* amorphous-phase InGaZnO4, Zn atom (neighbours O at 1.84, 1.87 and 1.96 Å; nearest metal Ga at 3.05 Å; 2.42 Å from the defect) at an O vacancy (charge +2; the missing O was bonded to 2 In and 1 Zn; nearest metals In at 1.9 Å, In at 2.3 Å, Zn at 2.4 Å, Ga at 3.4 Å and Ga at 3.5 Å): HSE06 on r2SCAN geometries (remark: such values missed their lab check; a learned potential made the glass; includes a lasting rearrangement of the glass) quadrupole coupling C_Q of ⁶⁷Zn 52.8 MHz, field-gradient asymmetry η 0.42